crystal & method & remark & result & experiment \\
\hline
Pt$_3$Sn (111) coating on CaWO$_4$ (001) (scheelite structure) & r²SCAN+rVV10 with HSE06 band edges & - & Φ$_{Bn}$ 1.40 eV & - \\
junction between Ge0.875Si0.125 and GaSb0.125P0.875 grown on Ge0.875Si0.125(110) & HSE06 with spin–orbit coupling & - & valence band step from GaSb0.125P0.875 to Ge0.875Si0.125 0.582 eV; calculated band gap of Ge0.875Si0.125 0.855 eV; calculated band gap of GaSb0.125P0.875 1.648 eV & - \\
tetragonal TiAl$_3$ (112)/rhombohedral Bi$_2$GeTe$_4$ (0001) interface & r²SCAN+rVV10 & this method failed a lab check: work of separation & work of separation 0.85 J/m² & - \\
hexagonal NbSe$_2$ (0001)/orthorhombic TlF$_3$ (010) interface & r²SCAN+rVV10 & this method failed a lab check: work of separation & work of separation 0.41 J/m² & - \\
a-Ga$_{0.8}$Si$_{0.2}$O$_{1.6}$ gate dielectric on GaN & dielectric-dependent PBE0 & a learned potential made the glass & calculated band gap of the dielectric 5.642 eV & - \\
cubic Ar (100)/cubic AgCl (100) stack & r²SCAN+rVV10 with HSE06 band edges & - & valence band step from AgCl to Ar -4.78 eV; conduction band step from AgCl to Ar 3.27 eV & - \\
Fm-3m LaSe(100) on R-3m RbLuSe2(0001) & r²SCAN+rVV10 & - & shortest film–substrate distance 3.52 angstrom; interfacial dipole 0.84 eV & - \\
Sn (101)/monolayer WSSe (S side down) contact & r²SCAN+rVV10 & - & work of separation without relaxation 0.359 J/m²; interfacial separation d$_{int}$ 3.064 angstrom; WF of the contact 4.392 eV; sheet-induced vacuum level shift -0.488 eV & - \\
cubic ScAl$_3$ (110)/monoclinic ZrMo$_2$O$_8$ (001) interface & r²SCAN+rVV10 & - & shortest film–substrate distance 1.78 angstrom; interfacial dipole -1.66 eV & - \\
Rh(111) on LaGaO3(100) (orthorhombic perovskite structure) & r²SCAN+rVV10 & - & equilibrium interface separation d$_{eq}$ 1.67 angstrom & - \\
Cu (111) coating on TiO$_2$ (110) (rutile structure) & r²SCAN+rVV10 & - & equilibrium interface separation d$_{eq}$ 1.80 angstrom & - \\
La(001) on C(111) (diamond structure) & r²SCAN+rVV10 & this method failed its lab check & work of separation 2.09 J/m²; work of adhesion (limited to the metal's work of cohesion) 1.68 J/m²; angle of contact 0 degrees & La on C (graphite): work of adhesion = 1.22 J/m² (1173 K, liquid metal, contact angle) \\
rhombohedral Ti$_5$Al$_2$C$_3$ (0001)/trigonal Ge$_3$N$_4$ (10$\bar{1}$0) interface & r²SCAN+rVV10 & - & shortest film–substrate distance 2.02 angstrom; interfacial dipole 1.24 eV & - \\
junction between GaAs and Ga$_{0.5625}$In$_{0.4375}$P grown on GaAs(001) & HSE06 with spin–orbit coupling & - & conduction band step from GaAs to Ga0.5625In0.4375P 0.191 eV; valence band step from Ga0.5625In0.4375P to GaAs 0.460 eV; calculated band gap of GaAs 1.304 eV; calculated band gap of Ga0.5625In0.4375P 1.955 eV & - \\
Al (111) coating on LaOCl (001) (matlockite structure) & r²SCAN+rVV10 with HSE06 band edges & - & Φ$_{Bn}$ 1.61 eV & - \\
ZrGe/AlN (000$\bar{1}$) & r²SCAN & - & interfacial energy 2.33 J/m² & - \\